1. AlScAu2 [Fm-3m], r2SCAN-relaxed structure: r2SCAN + spin-orbit coupling + Boltzmann transport with a constant relaxation time (remark: the same calculation in r2SCAN missed its lab check on Hall coefficients for a constant mean free path) ordinary low-field Hall coefficient RH at 295 K (negative for electrons) -0.286 ×10⁻¹⁰ m³/C
2. PdCaSi [P21/c], structure optimized with r2SCAN, axes chosen so that c > a > b: HSE06 + Boltzmann transport with a constant relaxation time (remark: the same calculation in r2SCAN missed its lab check on Hall coefficients for a constant mean free path; a component's sign depends on the scattering that is assumed) orientation-averaged normal Hall coefficient at 295 K (low field, negative for n-type conduction) 7.02 ×10⁻¹⁰ m³/C
3. C15 Pt2Ca, r2SCAN-relaxed structure: HSE06 + Boltzmann transport with a constant mean free path (remark: the same calculation in r2SCAN missed its lab check; the mean Hall coefficient's sign depends on the scattering that is assumed) ordinary low-field Hall coefficient RH at 295 K (negative for electrons) -0.173 ×10⁻¹⁰ m³/C
4. ScPtZn [Cmcm], r2SCAN structure, axes a < c < b: HSE06 + Boltzmann transport with a constant mean free path (remark: the same calculation in r2SCAN missed its lab check; a component's sign depends on the scattering that is assumed) low-field ordinary Hall constant at 295 K for a field applied along the a direction (positive if hole-like) 0.616 ×10⁻¹⁰ m³/C, ordinary Hall coefficient R0 at 295 K in a weak field parallel to b (negative for electron-like carriers) 0.793 ×10⁻¹⁰ m³/C, ordinary Hall coefficient R0 in the low-field limit (T = 295 K, H ∥ c, negative for electrons) 0.510 ×10⁻¹⁰ m³/C, orientation-averaged normal Hall coefficient at 295 K (low field, negative for n-type conduction) 0.640 ×10⁻¹⁰ m³/C
5. GaNi2 [P63/mmc], r2SCAN-relaxed structure: r2SCAN + spin-orbit coupling + Boltzmann transport with a constant mean free path (remark: the same calculation in r2SCAN missed its lab check; the lattice has imaginary phonons at 295 K in one or more functionals; a component's sign depends on the scattering that is assumed; so anisotropic that a polycrystal's value can lie far from the mean) low-field ordinary Hall constant at 295 K for a field applied along the a direction (positive if hole-like) 0.052 ×10⁻¹⁰ m³/C, ordinary Hall coefficient R0 in the low-field limit (T = 295 K, H ∥ c, negative for electrons) 0.856 ×10⁻¹⁰ m³/C, orientation-averaged normal Hall coefficient at 295 K (low field, negative for n-type conduction) 0.320 ×10⁻¹⁰ m³/C
6. PtLa [Cmcm], setting with a shortest and b longest: PBEsol + Boltzmann transport with electron-phonon scattering (remark: the same calculation in r2SCAN missed its lab check on Hall coefficients for a constant mean free path) low-field ordinary Hall constant at 295 K for a field applied along the a direction (positive if hole-like) -0.891 ×10⁻¹⁰ m³/C, ordinary Hall coefficient R0 at 295 K in a weak field parallel to b (negative for electron-like carriers) -0.492 ×10⁻¹⁰ m³/C, ordinary Hall coefficient R0 in the low-field limit (T = 295 K, H ∥ c, negative for electrons) -0.683 ×10⁻¹⁰ m³/C, orientation-averaged normal Hall coefficient at 295 K (low field, negative for n-type conduction) -0.688 ×10⁻¹⁰ m³/C, phonon-limited μH at 295 K (from directional averages) 4.4 cm² V⁻¹ s⁻¹
7. InPdLi2 [F-43m]: RPBE + Boltzmann transport with electron-phonon scattering (remark: the same calculation in r2SCAN missed its lab check on Hall coefficients for a constant mean free path) ordinary low-field Hall coefficient RH at 295 K (negative for electrons) 1.11 ×10⁻¹⁰ m³/C, lattice-scattering-limited Hall mobility at 295 K 12 cm² V⁻¹ s⁻¹
8. In2Ba [Imma], structure optimized with r2SCAN, axes chosen so that c > b > a: HSE06 + Boltzmann transport with a constant mean free path (remark: the same calculation in r2SCAN missed its lab check) low-field ordinary Hall constant at 295 K for a field applied along the a direction (positive if hole-like) 8.26 ×10⁻¹⁰ m³/C, ordinary Hall coefficient R0 at 295 K in a weak field parallel to b (negative for electron-like carriers) 17.2 ×10⁻¹⁰ m³/C, ordinary Hall coefficient R0 in the low-field limit (T = 295 K, H ∥ c, negative for electrons) 2.39 ×10⁻¹⁰ m³/C, orientation-averaged normal Hall coefficient at 295 K (low field, negative for n-type conduction) 9.28 ×10⁻¹⁰ m³/C
9. Al3Y5C4 [P4/mbm], r2SCAN-relaxed structure: r2SCAN + Boltzmann transport with a constant mean free path (remark: this method missed its lab check) low-field ordinary Hall constant at 295 K for a field applied along the a direction (positive if hole-like) -4.99 ×10⁻¹⁰ m³/C, ordinary Hall coefficient R0 in the low-field limit (T = 295 K, H ∥ c, negative for electrons) -12.4 ×10⁻¹⁰ m³/C, orientation-averaged normal Hall coefficient at 295 K (low field, negative for n-type conduction) -7.47 ×10⁻¹⁰ m³/C
10. spinel Zr2CuS4, r2SCAN-relaxed structure: LAK + Boltzmann transport with a constant mean free path (remark: the same calculation in r2SCAN missed its lab check) ordinary low-field Hall coefficient RH at 295 K (negative for electrons) -8.20 ×10⁻¹⁰ m³/C
11. ScAg2In [Fm-3m], r2SCAN structure: LAK + Boltzmann transport with a constant relaxation time (remark: the same calculation in r2SCAN missed its lab check on Hall coefficients for a constant mean free path; the mean Hall coefficient's sign depends on the scattering that is assumed) ordinary low-field Hall coefficient RH at 295 K (negative for electrons) -0.800 ×10⁻¹⁰ m³/C
12. LaRh2P2 [P4/nmm], r2SCAN structure: HSE06 + Boltzmann transport with a constant relaxation time (remark: the same calculation in r2SCAN missed its lab check on Hall coefficients for a constant mean free path; so anisotropic that a polycrystal's value can lie far from the mean) low-field ordinary Hall constant at 295 K for a field applied along the a direction (positive if hole-like) 4.44 ×10⁻¹⁰ m³/C, ordinary Hall coefficient R0 in the low-field limit (T = 295 K, H ∥ c, negative for electrons) 3.22 ×10⁻¹⁰ m³/C, orientation-averaged normal Hall coefficient at 295 K (low field, negative for n-type conduction) 4.03 ×10⁻¹⁰ m³/C
13. Ti2Ag [I4/mmm], r2SCAN structure: LAK + Boltzmann transport with a constant relaxation time (remark: the same calculation in r2SCAN missed its lab check on Hall coefficients for a constant mean free path) low-field ordinary Hall constant at 295 K for a field applied along the a direction (positive if hole-like) 2.41 ×10⁻¹⁰ m³/C, ordinary Hall coefficient R0 in the low-field limit (T = 295 K, H ∥ c, negative for electrons) 2.07 ×10⁻¹⁰ m³/C, orientation-averaged normal Hall coefficient at 295 K (low field, negative for n-type conduction) 2.29 ×10⁻¹⁰ m³/C
14. TlPd5As [P4/mmm], r2SCAN-relaxed structure: HSE06 + Boltzmann transport with a constant mean free path (remark: the same calculation in r2SCAN missed its lab check; a component's sign depends on the scattering that is assumed) low-field ordinary Hall constant at 295 K for a field applied along the a direction (positive if hole-like) -2.30 ×10⁻¹⁰ m³/C, ordinary Hall coefficient R0 in the low-field limit (T = 295 K, H ∥ c, negative for electrons) 6.74 ×10⁻¹⁰ m³/C, orientation-averaged normal Hall coefficient at 295 K (low field, negative for n-type conduction) 0.713 ×10⁻¹⁰ m³/C
15. Ti8C5 [R-3m], r2SCAN-relaxed structure: PBEsol + Boltzmann transport with a constant mean free path (remark: the same calculation in r2SCAN missed its lab check) low-field ordinary Hall constant at 295 K for a field applied along the a direction (positive if hole-like) 3.37 ×10⁻¹⁰ m³/C, ordinary Hall coefficient R0 in the low-field limit (T = 295 K, H ∥ c, negative for electrons) -0.023 ×10⁻¹⁰ m³/C, orientation-averaged normal Hall coefficient at 295 K (low field, negative for n-type conduction) 2.24 ×10⁻¹⁰ m³/C
16. rammelsbergite (NiAs2) [Pnnm], r2SCAN structure, axes c < a < b: PBEsol + Boltzmann transport with a constant mean free path (remark: the same calculation in r2SCAN missed its lab check; the mean Hall coefficient's sign depends on the scattering that is assumed) low-field ordinary Hall constant at 295 K for a field applied along the a direction (positive if hole-like) 0.015 ×10⁻¹⁰ m³/C, ordinary Hall coefficient R0 at 295 K in a weak field parallel to b (negative for electron-like carriers) -0.611 ×10⁻¹⁰ m³/C, ordinary Hall coefficient R0 in the low-field limit (T = 295 K, H ∥ c, negative for electrons) -1.99 ×10⁻¹⁰ m³/C, orientation-averaged normal Hall coefficient at 295 K (low field, negative for n-type conduction) -0.860 ×10⁻¹⁰ m³/C
17. hcp Pb [P63/mmc], r2SCAN-relaxed structure: HSE06 + Boltzmann transport with a constant mean free path (remark: the same calculation in r2SCAN missed its lab check; a component's sign depends on the scattering that is assumed) low-field ordinary Hall constant at 295 K for a field applied along the a direction (positive if hole-like) -0.063 ×10⁻¹⁰ m³/C, ordinary Hall coefficient R0 in the low-field limit (T = 295 K, H ∥ c, negative for electrons) 0.857 ×10⁻¹⁰ m³/C, orientation-averaged normal Hall coefficient at 295 K (low field, negative for n-type conduction) 0.244 ×10⁻¹⁰ m³/C
18. Hf5Ge3 [P63/mcm], r2SCAN-relaxed structure: LAK + Boltzmann transport with a constant mean free path (remark: the same calculation in r2SCAN missed its lab check) low-field ordinary Hall constant at 295 K for a field applied along the a direction (positive if hole-like) -2.04 ×10⁻¹⁰ m³/C, ordinary Hall coefficient R0 in the low-field limit (T = 295 K, H ∥ c, negative for electrons) 2.39 ×10⁻¹⁰ m³/C, orientation-averaged normal Hall coefficient at 295 K (low field, negative for n-type conduction) -0.563 ×10⁻¹⁰ m³/C
19. AuTe2Cl [Cmcm], r2SCAN structure, axes a < c < b: PBEsol + Boltzmann transport with a constant mean free path (remark: the same calculation in r2SCAN missed its lab check; without dispersion, so weakly bound layers or chains may lie too far apart; its Fermi surface is small, so slight doping could change this greatly; a component's sign depends on the scattering that is assumed; so anisotropic that a polycrystal's value can lie far from the mean; numerically unsure, as it hardly conducts in one direction) low-field ordinary Hall constant at 295 K for a field applied along the a direction (positive if hole-like) -386 ×10⁻¹⁰ m³/C, ordinary Hall coefficient R0 at 295 K in a weak field parallel to b (negative for electron-like carriers) 7.76 ×10⁻¹⁰ m³/C, ordinary Hall coefficient R0 in the low-field limit (T = 295 K, H ∥ c, negative for electrons) -67.6 ×10⁻¹⁰ m³/C, orientation-averaged normal Hall coefficient at 295 K (low field, negative for n-type conduction) -149 ×10⁻¹⁰ m³/C
20. PdYSi [Pmmn], geometry optimized at the r²SCAN level, axis convention a < c < b: r2SCAN + Boltzmann transport with a constant mean free path (remark: this method missed its lab check; a component's sign depends on the scattering that is assumed; so anisotropic that a polycrystal's value can lie far from the mean) low-field ordinary Hall constant at 295 K for a field applied along the a direction (positive if hole-like) -0.864 ×10⁻¹⁰ m³/C, ordinary Hall coefficient R0 at 295 K in a weak field parallel to b (negative for electron-like carriers) 9.20 ×10⁻¹⁰ m³/C, ordinary Hall coefficient R0 in the low-field limit (T = 295 K, H ∥ c, negative for electrons) 3.85 ×10⁻¹⁰ m³/C, orientation-averaged normal Hall coefficient at 295 K (low field, negative for n-type conduction) 4.06 ×10⁻¹⁰ m³/C
21. CdAuCa [Pnma], structure optimized with r2SCAN, axes chosen so that c > a > b: HSE06 + Boltzmann transport with a constant mean free path (remark: the same calculation in r2SCAN missed its lab check; a component's sign depends on the scattering that is assumed) low-field ordinary Hall constant at 295 K for a field applied along the a direction (positive if hole-like) 2.35 ×10⁻¹⁰ m³/C, ordinary Hall coefficient R0 at 295 K in a weak field parallel to b (negative for electron-like carriers) -1.36 ×10⁻¹⁰ m³/C, ordinary Hall coefficient R0 in the low-field limit (T = 295 K, H ∥ c, negative for electrons) 1.60 ×10⁻¹⁰ m³/C, orientation-averaged normal Hall coefficient at 295 K (low field, negative for n-type conduction) 0.864 ×10⁻¹⁰ m³/C
22. C15 Os2La [Fd-3m], r2SCAN-relaxed structure: LAK + Boltzmann transport with a constant mean free path (remark: the same calculation in r2SCAN missed its lab check) ordinary low-field Hall coefficient RH at 295 K (negative for electrons) 2.38 ×10⁻¹⁰ m³/C
23. CuMg4Y [Cmmm], r2SCAN-optimized geometry with lattice parameters c < a < b: LAK + Boltzmann transport with a constant relaxation time (remark: the same calculation in r2SCAN missed its lab check on Hall coefficients for a constant mean free path; a component's sign depends on the scattering that is assumed; so anisotropic that a polycrystal's value can lie far from the mean) low-field ordinary Hall constant at 295 K for a field applied along the a direction (positive if hole-like) -0.185 ×10⁻¹⁰ m³/C, ordinary Hall coefficient R0 at 295 K in a weak field parallel to b (negative for electron-like carriers) 0.409 ×10⁻¹⁰ m³/C, ordinary Hall coefficient R0 in the low-field limit (T = 295 K, H ∥ c, negative for electrons) -1.55 ×10⁻¹⁰ m³/C, orientation-averaged normal Hall coefficient at 295 K (low field, negative for n-type conduction) -0.441 ×10⁻¹⁰ m³/C
24. LaNi [Cmcm], r2SCAN structure, axes a < c < b: r2SCAN + Boltzmann transport with a constant mean free path (remark: this method missed its lab check; so anisotropic that a polycrystal's value can lie far from the mean) low-field ordinary Hall constant at 295 K for a field applied along the a direction (positive if hole-like) -3.00 ×10⁻¹⁰ m³/C, ordinary Hall coefficient R0 at 295 K in a weak field parallel to b (negative for electron-like carriers) 0.088 ×10⁻¹⁰ m³/C, ordinary Hall coefficient R0 in the low-field limit (T = 295 K, H ∥ c, negative for electrons) 0.017 ×10⁻¹⁰ m³/C, orientation-averaged normal Hall coefficient at 295 K (low field, negative for n-type conduction) -0.967 ×10⁻¹⁰ m³/C
25. Hg7Rb2 [P-3m1], r2SCAN-relaxed structure: r2SCAN + Boltzmann transport with a constant relaxation time (remark: this method missed its lab check on Hall coefficients for a constant mean free path) low-field ordinary Hall constant at 295 K for a field applied along the a direction (positive if hole-like) -3.51 ×10⁻¹⁰ m³/C, ordinary Hall coefficient R0 in the low-field limit (T = 295 K, H ∥ c, negative for electrons) 5.25 ×10⁻¹⁰ m³/C, orientation-averaged normal Hall coefficient at 295 K (low field, negative for n-type conduction) -0.592 ×10⁻¹⁰ m³/C
26. Ag2Sc [I4/mmm], r2SCAN-relaxed structure: r2SCAN + Boltzmann transport with a constant relaxation time (remark: this method missed its lab check on Hall coefficients for a constant mean free path; the mean Hall coefficient's sign depends on the scattering that is assumed) low-field ordinary Hall constant at 295 K for a field applied along the a direction (positive if hole-like) -3.17 ×10⁻¹⁰ m³/C, ordinary Hall coefficient R0 in the low-field limit (T = 295 K, H ∥ c, negative for electrons) 1.28 ×10⁻¹⁰ m³/C, orientation-averaged normal Hall coefficient at 295 K (low field, negative for n-type conduction) -1.69 ×10⁻¹⁰ m³/C
27. Lu5Si3C [P63/mcm], r2SCAN structure: PBEsol + Boltzmann transport with a constant mean free path (remark: the same calculation in r2SCAN missed its lab check; a component's sign depends on the scattering that is assumed; so anisotropic that a polycrystal's value can lie far from the mean) low-field ordinary Hall constant at 295 K for a field applied along the a direction (positive if hole-like) 8.10 ×10⁻¹⁰ m³/C, ordinary Hall coefficient R0 in the low-field limit (T = 295 K, H ∥ c, negative for electrons) -7.70 ×10⁻¹⁰ m³/C, orientation-averaged normal Hall coefficient at 295 K (low field, negative for n-type conduction) 2.83 ×10⁻¹⁰ m³/C
28. Li2AgPb [F-43m], r2SCAN structure: LAK + Boltzmann transport with a constant relaxation time (remark: the same calculation in r2SCAN missed its lab check on Hall coefficients for a constant mean free path) ordinary low-field Hall coefficient RH at 295 K (negative for electrons) 2.37 ×10⁻¹⁰ m³/C
29. AuLu2 [Pnma], structure optimized with r2SCAN, axes chosen so that c > a > b: HSE06 + Boltzmann transport with a constant mean free path (remark: the same calculation in r2SCAN missed its lab check; the mean Hall coefficient's sign depends on the scattering that is assumed) low-field ordinary Hall constant at 295 K for a field applied along the a direction (positive if hole-like) 8.54 ×10⁻¹⁰ m³/C, ordinary Hall coefficient R0 at 295 K in a weak field parallel to b (negative for electron-like carriers) -26.0 ×10⁻¹⁰ m³/C, ordinary Hall coefficient R0 in the low-field limit (T = 295 K, H ∥ c, negative for electrons) 10.0 ×10⁻¹⁰ m³/C, orientation-averaged normal Hall coefficient at 295 K (low field, negative for n-type conduction) -2.47 ×10⁻¹⁰ m³/C
30. LaIr3B2 [P6/mmm], r2SCAN structure: r2SCAN + spin-orbit coupling + Boltzmann transport with a constant mean free path (remark: the same calculation in r2SCAN missed its lab check; so anisotropic that a polycrystal's value can lie far from the mean) low-field ordinary Hall constant at 295 K for a field applied along the a direction (positive if hole-like) 1.92 ×10⁻¹⁰ m³/C, ordinary Hall coefficient R0 in the low-field limit (T = 295 K, H ∥ c, negative for electrons) 7.19 ×10⁻¹⁰ m³/C, orientation-averaged normal Hall coefficient at 295 K (low field, negative for n-type conduction) 3.67 ×10⁻¹⁰ m³/C
31. NiTaAs [Pnma], structure optimized with r2SCAN, axes chosen so that c > a > b: HSE06 + Boltzmann transport with a constant mean free path (remark: the same calculation in r2SCAN missed its lab check; a component's sign depends on the scattering that is assumed) low-field ordinary Hall constant at 295 K for a field applied along the a direction (positive if hole-like) 32.2 ×10⁻¹⁰ m³/C, ordinary Hall coefficient R0 at 295 K in a weak field parallel to b (negative for electron-like carriers) 64.4 ×10⁻¹⁰ m³/C, ordinary Hall coefficient R0 in the low-field limit (T = 295 K, H ∥ c, negative for electrons) 0.904 ×10⁻¹⁰ m³/C, orientation-averaged normal Hall coefficient at 295 K (low field, negative for n-type conduction) 32.5 ×10⁻¹⁰ m³/C
32. TlHg3 [Pm-3m], r2SCAN-relaxed structure: HSE06 + Boltzmann transport with a constant mean free path (remark: the same calculation in r2SCAN missed its lab check) ordinary low-field Hall coefficient RH at 295 K (negative for electrons) -6.07 ×10⁻¹⁰ m³/C